Si2N2O (Cmc21), Fe on Si's site, net spin 3 μB at charge +1 and 4 μB at charge 0 | DD-r2SCAN (remark: the spin is unsure; such values missed their lab check) | Franck–Condon relaxation energy in charge state +1 after a vertical transition from charge state 0 0.87 eV | Huang-Rhys parameter for charge state +1, from the relaxed geometry of charge state 0 12 | ħΩ (charge +1, +1/0 configuration coordinate) 61 meV | Franck–Condon relaxation energy in charge state 0 after a vertical transition from charge state +1 0.98 eV | Huang-Rhys parameter for charge state 0, from the relaxed geometry of charge state +1 13 | ħΩ (charge 0, +1/0 configuration coordinate) 69 meV
HZO (Pc, #7), W–vacancy complex (W_{Hf}–Va_{O}), polar orthorhombic phase, Hf and Zr in alternate (001) planes, charge +1, spin 1/2, on the O site with 2 Hf and 2 Zr at a mean 2.19 Å, about C1 symmetry, nucleus: Hf with 7 O at 2.04 to 2.24 Å, 3.5 Å from the atom with the most spin | HSE06 | Voronoi atomic spin population ρ 0.003 electrons | d contribution to the site's PAW-sphere spin magnetisation 0.002 electrons
(001)-oriented ferroelectric PbZr₀.₅Ti₀.₅O₃ film (P4mm) sandwiched between short-circuited iridium-terminated IrAl(001) electrodes, 17 cation planes thick, ending in (Zr,Ti)O2, ordered alloy, CsCl-type IrAl strained to fit the film, abrupt single-domain model, planes counted from the interface that the polarization points away from | r2SCAN+rVV10 (remark: not checked against measurements; the electrode is strained by up to 5.7%) | DOS at the Fermi level in cation layer 13 0.0038 per eV per cation | DOS at the Fermi level in cation layer 14 0.0064 per eV per cation | DOS at the Fermi level in cation layer 15 0.17 per eV per cation | DOS at the Fermi level in cation layer 16 0.015 per eV per cation | DOS at the Fermi level in cation layer 17 0.23 per eV per cation
Ti(0001) with 3.4×10¹⁴ I/cm² on its terrace, etch step *TiI2 + *I → TiI3(g) (the Ti is an adatom, and takes I from the terrace), 1.19 nm² cell | r2SCAN+rVV10 (remark: r2SCAN+rVV10's magnetism here may be an artefact; the saddle may be that of another motion) | zero-point vibrational energy correction to the activation barrier -0.01 eV
monolayer of MoS2, then modified (S replaced by 2 O: 2.9 per nm²), recoil ejection of SO2 from the surface, kick along the outward normal to the group SO2 as a whole with ligands that it shared with its neighbours, which has 1 S-O and 1 O-Mo bonds to the surface and whose S lies 0.87 Å below the highest atom, 1.40 nm² cell at 0 K | RPBE on r2SCAN geometries (remark: not checked against measurements) | unrelaxed removal energy of neutral SO₂ (all atoms fixed) 1.85 eV
diniobium nitride (P3̄1m, #162), vacancy-mediated migration of Mn, on Nb's site, paired with a vacancy of Nb | PBEsol on r2SCAN geometries | transition-state manganese magnetic moment 1.02 Bohr magnetons
amorphous In-Ga-Zn-O (In:Ga:Zn = 2:1:2), O atom (bonded to 1 In, 1 Ga and 2 Zn; 3.20 Å from the defect) at an O vacancy (charge 0; the missing O was bonded to 2 Ga and 1 Zn; nearest metals Ga at 1.3 Å, Zn at 1.9 Å, Ga at 2.7 Å, Zn at 2.8 Å and In at 3.4 Å) | HSE06 on r2SCAN geometries (remark: such values missed their lab check; a learned potential made the glass; includes a lasting rearrangement of the glass; the sign means little, as η is near 1) | ¹⁷O quadrupolar coupling constant C_Q -2.57 MHz
uncoated hexagonal La₂O₃ (0001), ordered monolayer of the sulfonic acid C18H38O3S (R-SO3H → RSO3* + H*, R = octadecyl, H* on a surface anion), 2.99 molecules per nm², 2 per cell | r2SCAN+rVV10 on rev-vdW-DF2 geometries (remark: not checked against measurements; includes a rearrangement of the surface) | average reaction energy per adsorbate (uncoated surface and gas as reference, negative = favourable) -4.34 eV
Cu_Si at the CoSi₂(111) (Si-terminated)/TaN(0001) (WC-type, N-terminated) coincidence interface, substituting for Si 3.6 Å from the interface plane, one solute atom per 0.86 nm², matched at 7:12 surface cells, rotated by 10.9°, TaN strained by -2.2% and -2.2% | r2SCAN (remark: not checked against measurements; an idealized interface, with no sites tried inside the TaN; a lower structure may exist; the clean interface may be only metastable) | segregation energy E_seg (zero: solute substituting in bulk CoSi₂, negative: bound) -0.50 eV
amorphous In-Zn oxide (In:Zn = 1:2), Zn atom (bonded to 4 O; 2.87 Å from the defect) at interstitial H (charge +1; as a hydroxyl; nearest metals Zn at 2.5 Å, Zn at 2.6 Å, Zn at 2.6 Å, Zn at 2.7 Å and Zn at 2.9 Å) | LAK on r2SCAN geometries (remark: such values missed their lab check; a learned potential made the glass) | C_Q (e²qQ/h) of ⁶⁷Zn -20.5 MHz
Ge(111), with one H on each top Ge atom, etch step (*Ge)GeCl3 + HF(g) + H2O(g) → *GeH + GeCl3F(g) + H2O(g) (HF breaking the last Ge-Ge back bond, with H2O as the proton's relay), 1.25 nm² cell | r2SCAN+rVV10 (remark: this method missed its lab check on barriers) | barrier height ΔE‡ above the adsorbed pre-reaction complex 2.41 eV | transition-state energy relative to the separated reactants 1.50 eV | reverse barrier from the adsorbed products 1.51 eV
wurtzite AlN (P63mc), Mg on Al's site next to O on N's site, charge +1, spin 1/2, about Cs symmetry, nucleus: Al with 4 N at 1.87 to 1.91 Å, 1.91 Å from the atom with the most spin, mean of 2 alike | PBEsol on HSE06 geometries (remark: the isotropic part lacks core polarization) | ²⁷Al isotropic hyperfine coupling constant -14.2 MHz | b(²⁷Al) = (A_∥ − A_iso)/2 0.41 MHz
tetragonal STO, Mn replacing Ti, net spin 3 μB at charge 0 and 4 μB at charge -1 | DD-r2SCAN (remark: depends on the cell's size; may include a distortion of the host itself; such values missed their lab check) | FWHM at 0 K of the luminescence from hole capture by a centre of charge -1 0.56 eV
the reaction Al(Me-amd)(CH3)* → Al(Me-amd)* + CH3* on Al-terminated NiAl(100), Me-amd: N,N'-dimethylacetamidinate | r2SCAN+rVV10//rev-vdW-DF2 (remark: the same calculation in rev-vdW-DF2 missed its lab check; the barrier may be too low, as DFT didn't follow the whole path) | activation barrier relative to the adsorbed reactant 1.05 eV
the gas-phase ligand exchange RhHF5 + BH3 → RhH2F4 + BH2F | ωB97X-D3(BJ) | internuclear distance of the reacting B–H bond in the second reactant 1.20 Å | MBO of the reacting B–H bond in reactant 2 0.98 | boron partial charge in reactant 2 (Hirshfeld scheme) 0.18 e
a-In-Ga-O (cation ratio In:Ga = 1:1), O atom (bonded to 2 In and 1 Ga; 3.73 Å from the defect) at an O vacancy holding two H (charge +2; as one H on metal and a hydroxyl; the missing O was bonded to 2 In and 1 Ga; nearest metals Ga at 1.8 Å, In at 2.3 Å, In at 2.9 Å, In at 3.7 Å and Ga at 3.7 Å) | r2SCAN (remark: not checked against measurements; a learned potential made the glass; without the cell's charged background, about 0.2 eV higher per unit of positive charge; with the core hole its sign may differ) | initial-state ΔBE(O 1s) vs. the O mean in the defect-free film -0.25 eV | defect-induced initial-state shift in the O 1s binding energy of the same atom -0.05 eV
amorphous SiO2 on amorphous InGaZnO4 (model 2), In atom (bonded to 4 O at 2.05 to 2.14 Å and 1 Cl at 2.55 Å; bonded to the added Cl; 1.4 Å into the amorphous InGaZnO4 from the interface) at an O vacancy with added Cl (charge +1; 0.4 Å into the amorphous SiO2 from the interface) in a stack | HSE06 ΔSCF (remark: atoms' shifts narrowly missed their lab check; one small model of the interface; includes a wider rearrangement of the stack) | In 3d core-level shift with respect to the mean binding energy in the interior of a-InGaZnO₄ without the defect 0.83 eV
3C-SiC (F-43m) at a substitutional Zn doping level of 7.6×10²⁰/cm³ (1.56% of C sites), periodic array of neutral dopants, at the undoped r2SCAN lattice, no spin-orbit coupling | r2SCAN (remark: not checked against measurements) | ratio of doped to undoped valence-band velocity, folding-corrected, at the level for one hole per dopant 0.88 | surviving spectral weight of the unfolded band (VB, at the energy for 1 hole/dopant) 83 % | valence-band weight on Zn at the depth one hole per dopant would empty the band to 0.5 % | pre-doping valence-band weight on the substituted host atom at the energy reached by one hole per dopant 1.1 %
α-cristobalite SiO₂(101) with OSiMe3 and OH coverages of 2.4 and 2.4 nm⁻², N atom (in a molecule with no bond to the surface; bonded to 3 H; accepting an H bond from O, donating an H bond to O) of intact adsorbed NH3, coverage 0.61 per nm² | r2SCAN ΔSCF on r2SCAN+rVV10 geometries (remark: not checked against measurements; one of several forms of this termination) | N 1s core-level shift with respect to N bound to 3 H atoms in gaseous NH₃ -1.06 eV | initial-state contribution to the N 1s core-level shift relative to N bonded to 3 H in gas-phase NH₃ 0.46 eV | final-state relaxation contribution to the N 1s chemical shift from nitrogen bonded to 3 hydrogen atoms in the free NH₃ molecule -1.52 eV
Hf substituting for one N atom 2.1 Å below the (100) surface of TiN, Hf relaxes off the site | rev-vdW-DF2 (remark: this method missed its lab check on pure metals; metastable, as a structure with a displaced host atom lies over 1 eV lower) | substitutional formation energy of Hf on the N site relative to bulk Hf and NH₃(g) − 3/2 H₂ 11.72 eV | segregation energy E_seg with respect to the same type of site at a depth of 4.3 Å (negative if this site is favoured) 0.44 eV
amorphous In-Ga-Zn oxide (In:Ga:Zn = 3:1:1), Zn atom (bonded to 4 O; 3.29 Å from the defect) at an O vacancy (charge +2; the missing O was bonded to 4 In; nearest metals In at 2.2 Å, In at 2.4 Å, In at 2.5 Å, In at 2.8 Å and Zn at 3.3 Å) | HSE06 on r2SCAN geometries (remark: such values missed their lab check; a learned potential made the glass; includes a lasting rearrangement of the glass) | C_Q (e²qQ/h) of ⁶⁷Zn -13.4 MHz
amorphous Al2O3 between W(110) electrodes with 6.2 more O per nm², O vacancy (3.8 Å into the amorphous Al2O3 from the electrode's outer plane; nearest its centre are O at 1.5 Å, Al at 1.9 Å and Al at 2.2 Å) in a stack | PBEsol on r2SCAN geometries (remark: atoms' shifts narrowly missed their lab check; one small model of the interface; the stack has a lower, rebuilt form; includes a wider rearrangement of the stack; a lower structure may be missing) | defect-induced O 1s core-level binding energy shift (initial-state approximation, single atom at 2.6 Å from the defect centre, higher-valued of 2 groups there) 1.14 eV | defect-induced O 1s core-level binding-energy shift without final-state effects, for an individual atom 2.7 Å from the defect centre 0.80 eV | defect-induced O 1s XPS binding energy shift in the initial-state approximation for the one atom of the lower-valued of 2 types located 3.1 Å from the center of the defect -0.16 eV | defect-induced O 1s core-level binding energy shift (initial-state approximation, single atom at 3.1 Å from the defect centre, higher-valued of 2 groups there) 0.52 eV | defect-induced Al 2p core-level binding-energy shift without final-state effects, for an individual atom 3.2 Å from the defect centre 0.35 eV | defect-induced O 1s XPS binding energy shift in the initial-state approximation for the one atom of the lower-valued of 2 types located 3.2 Å from the center of the defect 0.21 eV
Sc₂O₃ in the amorphous state, one Ne atom | r2SCAN+rVV10 (remark: not checked against measurements; a learned potential made the glass) | median lowest-site insertion energy E_ins (5 cells, free-gas reference, negative = bound) 0.75 eV | solution energy E_sol including ZPE at the lowest-energy site (vs. the free gas, negative = bound, median of 5 cells) 0.78 eV
monoclinic zirconium dioxide (P2₁/c, #14), C–Nb complex (C_{O}–Nb_{Zr}), charge -2, spin 1/2, on the O site with 4 Zr at a mean 2.21 Å, about C1 symmetry, nucleus: O with 3 Zr at 2.13 to 2.17 Å and 1 Nb at 2.33 Å, 2.33 Å from the atom with the most spin | r2SCAN on HSE06 geometries | ¹⁷O C_Q -0.72 MHz | Voronoi atomic spin population ρ 0.014 electrons